Simulation summary

Calculations on TaW5 (No. 123) (+2% biaxial strain parallel to (001), zero out-of-plane strain) with DFT-r2SCAN yield a mean distance to the nearest neighbour of 2.791 Å, a shortest distance from Ta to its first shell of neighbours of 2.830 Å and a longest distance from Ta to its first shell of neighbours of 2.830 Å.
With DFT-r2SCAN, we obtain for Al2LaSi2 (P4/mmm) a density of 4.289 g/cm³, a mean distance to the nearest neighbour of 2.623 Å, a lattice constant a of 4.252 Å, a lattice constant c of 5.334 Å and a mean distance from the Al site to its 8 nearest neighbours of 2.802 Å.
With PET-OMat-S (machine-learned potential), we obtain for CrFe10W (No. 8) (remark: without LO-TO splitting) a highest zone-center phonon of 308 cm⁻¹.
With DFT-PBEsol, we obtain for LiRhSi2 (P21/m) a density of states within about 0.2 eV of the Fermi level of 0.281 states/eV per atom.